Compound; Space group; Method; Lattice constant a [Å]; Lattice constant c [Å]; Density [g/cm³]; Mean distance to the nearest neighbour [Å]; Shortest distance from Cu to its first shell of neighbours [Å]; Longest distance from Cu to its first shell of neighbours [Å]
Ag3Cu2NiSn2; R3m; r2SCAN meta-GGA; 4.485; 22.43; 9.521; 2.655; 2.602; 3.278